Computed values

With r2SCAN+rVV10, we obtain for antipolar orthorhombic (Pbca) HfO2 with Gd on 6.25% of the cation sites and F on 3.12% of the anion sites (stress-free, one quasi-random Hf30Gd2O62F2 cell) an ECN of Gd of 7.0, a mean bond length around Gd of 2.277 angstrom, an ECN of Hf of 6.8, a mean bond length around Hf of 2.136 angstrom, an ECN of O of 3.4 and a mean bond length around O of 2.138 angstrom. With r²SCAN, we obtain for Cr diffusion in bulk hcp Ru (remark: this method missed its lab check) an E<sub>m</sub> of the Cr–vacancy complex on Ru sites of 2.14 eV. Calculations on the Fe–Mg complex (FeGa–MgGa) in β-Ga<sub>2</sub>O<sub>3</sub> (charge +1, spin 3/2, on the Ga site with 6 O at a mean 2.00 Å and the Ga site with 6 O at a mean 2.00 Å, about C1 symmetry, nucleus: O with 1 Fe at 1.86 Å and 2 Ga at 1.89 to 1.91 Å, 1.86 Å from the atom with the most spin) with HSE (remark: the ground state is unsure) yield a ¹⁷O A<sub>iso</sub> of -6.61 MHz, an anisotropic ¹⁷O hyperfine coupling constant b (A∥ = a + 2b) of -4.75 MHz, a ¹⁷O C<sub>Q</sub> of 7.20 MHz, an asymmetry parameter of the electric-field-gradient (EFG) tensor of 0.83, a Voronoi spin population of the atom of 0.038 electrons and an integrated s spin density inside the atomic PAW sphere of 0.002 electrons. With r2SCAN+rVV10, we obtain for the reaction Bi(CH3)3(g) → Bi(CH3)2* + CH3* (dissociative adsorption; Bi(CH3)2 goes to the P atom and CH3 to the In atom) at two bonded surface atoms (bare In and bare P) on InP(110) (clean surface) (1.47 nm² cell) a ZPE contribution to E<sub>a</sub> (from the adsorbed state) of -0.04 eV, a change in zero-point energy from the separated reactants to the transition state of -0.02 eV, a ΔZPE of adsorption prior to reaction of 0.02 eV and a zero-point correction to the overall reaction energy from separated reactants to product of 0.01 eV. With r2SCAN+rVV10, we obtain for a Cl atom (in BCl2; bonded to B; one of 2 alike) of reacted BCl3 (split into BCl2F (with F from the slab, with no bond to the surface) and Cl (on Si)) on Si(111), with one F on each top Si atom (coverage 0.87 per nm²) (remark: an idealized termination; other products may be lower) a Cl–B bond length of 1.74 angstrom and a vertical distance above the highest heavy atom of the adsorbate-free surface of 2.7 angstrom. With transition-state theory on RPBE with PBEsol's prefactor, we obtain for a S adatom on W(211) (remark: the same calculation in r2SCAN+rVV10 missed its lab check on barriers) a hopping rate per path in the second easiest direction at 25 °C of 16000 s⁻¹, a hopping rate per path in the second easiest direction at 100 °C of 910000 s⁻¹, a hopping rate per path in the second easiest direction at 250 °C of 9.1e+07 s⁻¹ and a hopping rate per path in the second easiest direction at 400 °C of 1.2e+09 s⁻¹. Calculations on the aqueous oxidation of the Ge-Si bond of Ge(OH)3-SiH3 (a cluster model of SiGe) by ClO⁻ (3 further explicit waters, etchant at 1 mol/L, multistep oxidation) with r2SCAN-D4/SMD//B3LYP-D4 (remark: this method missed its lab check; only the oxidant's O transfer was searched, and its Cl transfer may be much faster; ωB97M-V's barriers for Ge and SiGe are far above those from measured etch rates) yield a maximum Gibbs energy rise from the reactants or any minimum to a later transition state at 25 °C of 28.3 kJ mol⁻¹ and a log10 of the Eyring rate constant per bond (s⁻¹) at 25 °C and 1 M etchant of 7.8. Calculations on the aqueous cleavage of the Si-Si bond of SiHF2-SiH3 (a cluster model of silicon) by HF with H3O⁺ (3 further explicit waters, etchant at 1 mol/L, its parts already together, associative path) with ωB97M-V/SMD//B3LYP-D4 (remark: this method missed its lab check) yield a G(reactant complex) − G(separated reactants) at 25 °C of 32.0 kJ mol⁻¹, a ΔG of TS1 for Si-F bond formation at 25 °C with respect to the separate reactants of 36.6 kJ mol⁻¹, a Gibbs free energy of the intermediate (adduct) relative to the separated reactants at 25 °C of 36.0 kJ mol⁻¹, a ΔG(TS2) vs. separated reactants (Si-Si breaks, H transfer, 25 °C) of 110.2 kJ mol⁻¹ and a ΔG(separated reactants → product complex) at 25 °C of -94.3 kJ mol⁻¹. With LAK on r2SCAN geometries, we obtain for Ge (Fd-3m) with Cd on 1.56% of the Ge sites (6.8×10²⁰ cm⁻³) (periodic array of neutral dopants, at the undoped r2SCAN lattice, no spin-orbit coupling, conduction band edge taken at L) (remark: not checked against measurements) a free holes per dopant of 2. With RPBE on rescaled r2SCAN geometries, we obtain for an additional B atom in a-Ti<sub>42</sub>Si<sub>8</sub>N<sub>50</sub> (in one cell, at the highest saddle of the easiest endless path, with nearby atoms N 1.39, Si 1.90, Si 2.14, Ti 2.15 Å away, without zero-point energy) (remark: not checked against measurements; a cell of the glass isn't fully settled; the settled glass's own saddles weren't calculated, which makes the barrier unsure; for H in metallic glasses such barriers are mostly above the measured ones; a learned potential made the glass) a permeation activation energy per atom, from α-rhombohedral B of 2.06 eV. With DFT-LDA, we obtain for rock-salt MgO with 1 Ge on Mg sites and 1 Mg vacancy in a 16-formula-unit supercell (lowest arrangement found, stress-free, space group I4/mmm, pseudocubic axes a ≤ b ≤ c) (remark: the same calculation in r2SCAN+rVV10 missed its lab check) a frequency of the soft mode polarized along a of 351 1/cm, a soft-mode frequency along the b axis of 351 1/cm, a soft TO mode frequency for E ∥ c of 422 1/cm, an a-axis soft-mode contribution normalized to the a-axis ionic dielectric constant of 0.23, a fraction of the b-axis ionic permittivity due to the soft mode of 0.23 and a soft-mode dielectric strength normalised to the sum over all polar phonons (E ∥ c) of 0.44. With r2SCAN+rVV10 with HSE06 band edges, we obtain for Gd on Al's site in GaAlSb2 in P-4m2 (an ordered alloy, in the growth that favours it most, with chemical potentials relative to the elements of -2.44 eV for Gd and -0.1 eV for Al) (remark: the defect may not keep this charge in a larger cell; the guest's 4f shell is frozen; not checked against measurements) a defect formation energy at the valence band maximum (q = -2) of 5.58 eV. With DD-PBE0 on HSE06 geometries, we obtain for Sb on Hf's site in HfZrO4 in Pc (polar orthorhombic phase, Hf and Zr in alternate (001) planes, charge 0, spin 1/2, about C1 symmetry) (remark: this charge is never the stable one) a net unpaired spin on all hafnium atoms combined of 0.02 electrons, a net unpaired spin on all oxygen atoms combined of 0.61 electrons, a net unpaired spin on all antimony atoms combined of 0.33 electrons and a net unpaired spin on all zirconium atoms combined of 0.04 electrons. With HSE06 on r2SCAN geometries, we obtain for a Ga atom (bonded to 4 O at 1.83 to 1.88 Å) in a-InGaO (In:Ga = 1:2) (defect-free, quenched sample 8) (remark: such values missed their lab check; a learned potential made the glass) a nuclear quadrupole coupling constant C_Q of ⁷¹Ga of -12.8 MHz. With r²SCAN, we obtain for the Si–vacancy complex (SiAs–VGa) in zinc-blende GaAs (in its lowest form at each charge) (remark: the pair may not be bound) a V<sub>rel</sub> (q = -3, E<sub>F</sub> = VBM) of -12.9 Å^3, a charge-state -3 relaxation volume, Fermi level pinned to the conduction band edge of -66.1 Å^3, a ∂E^f/∂ε<sub>biax</sub>, (001) plane, tensile ε > 0, q = -3, E<sub>F</sub> = VBM of 67 meV/%, a strain derivative of the defect formation energy for uniaxial stress along [110] (tensile strain positive), charge state -3, E<sub>F</sub> at the VBM, minimum over defect orientations of 12 meV/% and a strain coefficient of the formation energy (tension positive) for uniaxial loading along [110] with free lateral relaxation, most positive over orientations, charge -3, Fermi level at E<sub>V</sub> of 53 meV/%. Calculations on V_O–F complex near the a-Al<sub>2</sub>O<sub>3</sub>/a-SiO<sub>2</sub> interface (2.6 Å into the amorphous Al2O3 from interface 1) with r²SCAN (remark: one site in one model; includes a wider rearrangement of the stack; not checked against measurements) yield a binding energy of F relative to interstitial F at 5.1 Å into the amorphous Al<sub>2</sub>O<sub>3</sub>, positive for bound, E<sub>F</sub> at the a-Al<sub>2</sub>O<sub>3</sub> CBM of -0.17 eV. With PBEsol on rescaled r2SCAN geometries, we obtain for a free-standing 0.87 nm thick (111) film of orthorhombic TiSi<sub>2</sub> in Fddd (with a the shortest axis and c the longest, 14 atomic layers, both faces Si-terminated and cut 0.28 Å above the next Si layer, with 4.4 N atoms/nm² adsorbed in an ordered layer on the top face, 300 K, current along [1-10]) (remark: not checked against measurements; for the clean film: partly reconstructed from the ideal cut) a ballistic conductance normalized to the clean-film value in the same crystallographic direction of 0.918. Calculations on a short-circuited Mo(110)/wurtzite Al<sub>0.67</sub>Sc<sub>0.33</sub>N(0001)/Mo(110) capacitor (8 cation planes thick, ordered alloy with zigzag chains of the rarer cation, bcc Mo strained to fit the film, abrupt single-domain model, with 1/3 N removed for each outermost cation at its top interface, polarized toward the top interface, planes counted from the interface that the polarization points away from) with r2SCAN+rVV10 (remark: not checked against measurements) yield an avg. cation Bader charge, cation plane no. 7 of 2.10 e and an avg. cation Bader charge, cation plane no. 8 of 1.48 e. Calculations on an O atom (of a hydroxyl; neighbours Ga at 1.88 Å (which has 4 O), Zn at 2.09 Å (4 O), Zn at 2.39 Å (4 O); H at 0.974 Å; 0.97 Å from the defect) at interstitial H (charge +1; as a hydroxyl; nearest metals Zn at 2.6 Å, Ga at 2.6 Å, Zn at 2.7 Å, In at 2.8 Å and In at 3.2 Å) in a-InGaZnO<sub>4</sub> (cooling rate 3 K/ps) (1 eV broadening, energy scale calibrated to ZnO's measured peak) with LAK with a full core hole on r2SCAN geometries (remark: not checked against measurements; a learned potential made the glass; includes a lasting rearrangement of the glass) yield an O K-edge absorption cross section at the 1st of 2 peaks of 1.32 Mb and an O K-edge XANES peak height (absolute cross section, 2nd of 2 peaks) of 0.82 Mb. Calculations on the reaction Ir(EtCp)(cod)* → Ir(cyclo[CCH2CH2CHCHCH2CH2CH])(EtCp)* + H* on Ir(211) precovered with 7.7 O per nm² (1.82 nm² cell, cod: 1,5-cyclooctadiene) with optB88-vdW//rev-vdW-DF2 (remark: the same calculation in rev-vdW-DF2 missed its lab check on clean surfaces' barriers; the barrier may be too high, as the path starts above the reactants' lowest state; the clean surface was searched harder than the layer; it binds differently on the clean surface) yield a transition-state energy relative to that on the clean surface, both referenced to the gas phase of 3.50 eV. With HISS, we obtain for the O–vacancy complex (ON–VN) in β-Si<sub>3</sub>N<sub>4</sub> in P6<sub>3</sub>/m (on the N site with 3 Si neighbours at a mean 1.73 Å and the N site with 3 Si neighbours at a mean 1.74 Å, net spin 0 μB at charge -2 and 1 μB at charge -3) (remark: such barriers missed their lab check, and real ones can be far lower) a classical electron capture barrier at charge -2 from the configuration coordinate diagram of 0.00 eV and an activation barrier for capture of an electron at charge -2, Marcus model of 0.00 eV. Calculations on a substitutional Re impurity at the As site (ReAs) in alpha-As<sub>2</sub>Se<sub>3</sub> (on the 4e site with 3 Se neighbours at a mean 2.43 Å) with G0W0@r2SCAN + r2SCAN+rVV10 relaxation energies (remark: a lower state may be missing; spin-orbit coupling matters here, and is left out; less sure for a partly filled d or f shell; not converged with the cell's size; not checked against measurements) yield an acceptor ionization energy (0/-1) of 1.39 eV. With r²SCAN, we obtain for interstitial H at the coincidence interface of tetragonal MoSi2(110) with β-Si3N4(0001) (one solute atom per 0.53 nm², matched at 3:1 surface cells, rotated by 29.9°, Si3N4 strained by 3.1% and 2.8%) (remark: this method missed its lab check; an idealized interface, with no sites tried inside the Si3N4; may not be fully relaxed; the fracture surfaces are metastable) a Rice-Wang change in work of separation per solute atom, solute on the MoSi<sub>2</sub> fracture surface (negative if embrittling) of 0.33 eV and a segregation-induced change in W<sub>sep</sub> per unit area (solute staying on the MoSi<sub>2</sub> fracture surface) of 0.10 J/m^2. With ωB97M-V/SMD//B3LYP-D4, we obtain for the wet-etch step in which aqueous HF<sub>2</sub>⁻ cleaves Ge(OH)<sub>3</sub>-F at the Ge-F bond (3 further explicit waters, etchant at 1 mol/L, associative path) (remark: this method missed its lab check) a G(reactant complex) − G(separated reactants) at 25 °C of 4.4 kJ mol⁻¹, a relative Gibbs energy of TS1 (Ge-F bond forming and H transfer, 25 °C, separated reactants taken as zero) of 15.1 kJ mol⁻¹, a Gibbs free energy of the intermediate (adduct) relative to the separated reactants at 25 °C of -14.4 kJ mol⁻¹, a ΔG<sub>TS2</sub> (Ge-F breaking + H transfer, T = 25 °C, relative to the free reactants) of 10.4 kJ mol⁻¹ and a ΔG(separated reactants → product complex) at 25 °C of -15.3 kJ mol⁻¹. With r²SCAN, we obtain for solute Ar at the Mo(110)/bcc-Ta(110) CSL heterointerface (one solute atom per 0.63 nm², matched at 9:8 surface cells, rotated by 19.5°, Ta strained by 1.1% and 1.1%) (remark: not checked against measurements; an idealized interface, with no sites tried inside the Ta; an atom of the conductor has entered the other material) a surface segregation energy of the solute at the Ta fracture surface relative to a substitutional site in bulk Mo (negative = favorable) of -9.65 eV. With collision-limit rate theory on r2SCAN-D4//ωB97X-D3(BJ), we obtain for the gas-phase ligand-exchange reaction HfH<sub>3</sub>I + SiH<sub>4</sub> → HfH<sub>4</sub> + SiH<sub>3</sub>I (remark: not checked against measurements; no saddle was found, and the real rate may be far lower) a log10 of an upper limit on the rate constant (cm³ molecule⁻¹ s⁻¹) at 100 °C in the high-pressure limit of -28.1, a log10 of an upper limit on the rate constant (cm³ molecule⁻¹ s⁻¹) at 200 °C in the high-pressure limit of -24.1, a log10 of an upper limit on the rate constant (cm³ molecule⁻¹ s⁻¹) at 300 °C in the high-pressure limit of -21.6 and a log10 of an upper limit on the rate constant (cm³ molecule⁻¹ s⁻¹) at 400 °C in the high-pressure limit of -19.7. With rev-vdW-DF2, we obtain for the band of the O-H stretch of weakly hydrogen-bonded OH bonded to Si (the lower in wavenumber of 2 such; one mode per cell) at the reacting site before the step O-H* + Hf(OEt)4 → O-Hf(OEt)3* + EtOH on SiO<sub>2</sub>(101) (α-cristobalite, 4.9 single silanols/nm²) (1.6 nm² cell) a mean length of the bonds involved in the stretch of 0.981 angstrom. With r2SCAN + harmonic transition-state theory, we obtain for Br<sub>i</sub> migration in hexagonal Ti<sub>5</sub>Si<sub>3</sub> in P6<sub>3</sub>/mcm (in the slowest direction, within the (001) plane) (remark: not checked against measurements; one saddle of the network is mostly a move of host atoms, with an assumed prefactor) a log₁₀[D(100 °C)/(m² s⁻¹)] of -95.8, a log₁₀[D(400 °C)/(m² s⁻¹)] of -55.3, a log₁₀[D(800 °C)/(m² s⁻¹)] of -36.6, an apparent activation energy of the diffusion coefficient at 400 °C of 6.72 eV and a log₁₀ of the diffusivity prefactor in m²/s at 400 °C of -5.1. Calculations on the reaction Pb (adatom) + Si (top layer) → Pb (top layer) + Si (adatom) (an adatom's exchange into the top layer) on clean Si(001)-2×1, strained by +1.5% in its plane (2.44 nm² cell) with rev-vdW-DF2//r2SCAN+rVV10 (remark: not checked against measurements; a bare dimer is flat rather than buckled in some state; on this stretched face a flat dimer may be lower) yield an energy of reaction of 0.41 eV and a reaction energy to the product at the most stable site found of 0.24 eV. Calculations on a Ga atom (bonded to 5 O; to 6 O without the defect; 2.34 Å from the defect) at an O vacancy (charge +2; the missing O was bonded to 3 Ga; nearest metals Ga at 1.6 Å, Ga at 2.3 Å, Ga at 3.0 Å, Ga at 3.2 Å and Ga at 3.3 Å) in a-In–Ga–Zn–O with cation ratio In:Ga:Zn = 1:4:1 with r²SCAN (remark: not checked against measurements; a learned potential made the glass; includes a lasting rearrangement of the glass; without the cell's charged background, about 0.2 eV higher per unit of positive charge; with the core hole its sign may differ) yield an initial-state Ga 1s core-level binding energy shift relative to the Ga average in the defect-free film of -0.20 eV and an initial-state contribution to the Ga 1s binding energy shift, referenced to the same atom with no defect present of 0.35 eV. With GGA-PBEsol, we obtain for SnS-type Janus monolayer PbGeSe<sub>2</sub> having Ge–Se atoms on the top face and Pb–Se atoms on the bottom face (relaxed from a polar start) (remark: not checked against measurements) a valence band maximum with respect to the top-surface vacuum level of -4.945 eV and a conduction band minimum relative to the top vacuum level of -3.954 eV. With r2SCAN on HSE06 geometries, we obtain for Al on In's site next to Al on In's site in bixbyite In2O3 in Ia-3 (charge +1, spin 1/2, on the In site with 6 O at a mean 2.18 Å and the In site with 6 O at a mean 2.19 Å, about C1 symmetry, nucleus: Al with 6 O at 1.88 to 2.13 Å, part of the defect, 1.88 Å from the atom with the most spin) (remark: the isotropic part lacks core polarization) an a<sub>iso</sub>(²⁷Al) of -24.1 MHz and a ²⁷Al anisotropic hyperfine constant b (A∥ = a + 2b) of 0.79 MHz.